Calculated properties

[scalar-relativistic r2SCAN] neutral Li atom interacting with a neutral Cd atom in vacuum, pair potential normalized to the Coulomb repulsion of the bare nuclei, lowest electronic state obtained (remark: not checked against measurements): screening function (0.35 Å apart) = 0.143, screening function (0.4 Å apart) = 0.115, screening function (0.45 Å apart) = 0.0941, screening function (0.5 Å apart) = 0.0779, screening function (0.6 Å apart) = 0.0555, screening function (0.7 Å apart) = 0.0405
[scalar-relativistic r2SCAN] neutral Ge atom interacting with a neutral Tl atom in vacuum, pair potential normalized to the Coulomb repulsion of the bare nuclei, lowest electronic state obtained (remark: not checked against measurements; lacks spin-orbit coupling, which matters here): screening function (1.1 Å apart) = 0.00400, screening function (1.2 Å apart) = 0.00275, screening function (1.3 Å apart) = 0.00189, screening function (1.4 Å apart) = 0.00130, screening function (1.5 Å apart) = 0.000881, screening function (1.6 Å apart) = 0.000587
[scalar-relativistic r2SCAN] an isolated pair of neutral Pd and Te atoms, lowest electronic state found, the interaction energy over the bare nuclei's repulsion (remark: not checked against measurements): screening function (1.4 Å apart) = 0.00177, screening function (1.5 Å apart) = 0.00115, screening function (1.6 Å apart) = 0.000722, screening function (1.8 Å apart) = 0.000203, screening function (2 Å apart) = -4.93e-05, screening function (2.2 Å apart) = -0.000161
[scalar-relativistic r2SCAN] neutral Si atom interacting with a neutral Cd atom in vacuum, pair potential normalized to the Coulomb repulsion of the bare nuclei, lowest electronic state obtained (remark: not checked against measurements): screening function (0.2 Å apart) = 0.245, screening function (0.25 Å apart) = 0.189, screening function (0.3 Å apart) = 0.150, screening function (0.35 Å apart) = 0.122, screening function (0.4 Å apart) = 0.0983, screening function (0.45 Å apart) = 0.0793
[scalar-relativistic r2SCAN] neutral Zr atom interacting with a neutral Au atom in vacuum, pair potential normalized to the Coulomb repulsion of the bare nuclei, lowest electronic state obtained (remark: not checked against measurements; r2SCAN's free Zr atom has a configuration that isn't the lowest in CCSD(T)): screening function (1.1 Å apart) = 0.00381, screening function (1.2 Å apart) = 0.00262, screening function (1.3 Å apart) = 0.00180, screening function (1.4 Å apart) = 0.00123, screening function (1.5 Å apart) = 0.000825, screening function (1.6 Å apart) = 0.000537
[scalar-relativistic r2SCAN] an isolated pair of neutral Fe and Zr atoms, lowest electronic state found, the interaction energy over the bare nuclei's repulsion (remark: not checked against measurements; r2SCAN's free Zr atom has a configuration that isn't the lowest in CCSD(T)): screening function (1.5 Å apart) = 0.000137, screening function (1.6 Å apart) = -0.000126, screening function (1.8 Å apart) = -0.000330
[scalar-relativistic r2SCAN] an isolated pair of neutral Sb and Ir atoms, lowest electronic state found, the interaction energy over the bare nuclei's repulsion (remark: not checked against measurements; lacks spin-orbit coupling, which matters here): screening function (1.1 Å apart) = 0.00388, screening function (1.2 Å apart) = 0.00273, screening function (1.3 Å apart) = 0.00191, screening function (1.4 Å apart) = 0.00130, screening function (1.5 Å apart) = 0.000849, screening function (1.6 Å apart) = 0.000526
[scalar-relativistic r2SCAN] neutral C atom interacting with a neutral Cd atom in vacuum, pair potential normalized to the Coulomb repulsion of the bare nuclei, lowest electronic state obtained (remark: not checked against measurements): screening function (1 Å apart) = 0.0108, screening function (1.1 Å apart) = 0.00759, screening function (1.2 Å apart) = 0.00527, screening function (1.3 Å apart) = 0.00355, screening function (1.4 Å apart) = 0.00228, screening function (1.5 Å apart) = 0.00135
[scalar-relativistic r2SCAN] free pair of neutral germanium atoms, pair potential normalized to the Coulomb repulsion of the bare nuclei, lowest electronic state obtained (remark: not checked against measurements): screening function (2 Å apart) = -0.000314
[scalar-relativistic r2SCAN] neutral He atom interacting with a neutral Sn atom in vacuum, pair potential normalized to the Coulomb repulsion of the bare nuclei, lowest electronic state obtained (remark: not checked against measurements): screening function (2.4 Å apart) = 0.000140, screening function (2.6 Å apart) = 6.46e-05
[scalar-relativistic r2SCAN] neutral Na atom interacting with a neutral W atom in vacuum, pair potential normalized to the Coulomb repulsion of the bare nuclei, lowest electronic state obtained (remark: not checked against measurements; lacks spin-orbit coupling, which matters here): screening function (0.9 Å apart) = 0.0111, screening function (1 Å apart) = 0.00815, screening function (1.1 Å apart) = 0.00595, screening function (1.2 Å apart) = 0.00428, screening function (1.3 Å apart) = 0.00311, screening function (1.4 Å apart) = 0.00229
[scalar-relativistic r2SCAN] neutral F atom interacting with a neutral Sr atom in vacuum, pair potential normalized to the Coulomb repulsion of the bare nuclei, lowest electronic state obtained (remark: not checked against measurements): screening function (0.15 Å apart) = 0.343, screening function (0.2 Å apart) = 0.268, screening function (0.25 Å apart) = 0.213, screening function (0.3 Å apart) = 0.168, screening function (0.35 Å apart) = 0.133, screening function (0.4 Å apart) = 0.107